DFT results

According to r2SCAN+D3(BJ)+SOC, a MoPt5Cu4(101) slab (P4/mmm) (5.4 Å film) has a DOS near EF (about ±0.2 eV) of 0.853 states/eV per atom.